First-principles data

PbHgSTe [P4/mmm] by DFT-PBE => electronic density of states near the Fermi level (within about 0.2 eV) 0.342 states/eV per atom, Fermi-surface average of vF 6.599 10⁵ m/s
Ge5C3 [P-43m], on the lattice of Si5C3 by BLYP => lowest zone-center optical phonon frequency (negative if imaginary) 129.6 cm⁻¹
orthorhombic Ti2N2ClBr [Pmm2] by DFT (LDA) => enthalpy of formation -1.9 eV/atom
tetragonal calcium cobalt arsenide CaCo2As2 [I4/mmm] by SCAN => net spin moment 0.3 Bohr magnetons per atom